{"compound": "peroxide defect formed by hole self-trapping (charge state +2) in low-density a-InGaZnO4 (5.53 g/cm³)", "method": "HSE06 (relaxed in HSE06)", "remark": "a learned potential made the glass; not checked against measurements, and a related check on crystals missed", "standard deviation over sites at the top of the valence band of the effective correlation energy U [eV]": 0.62}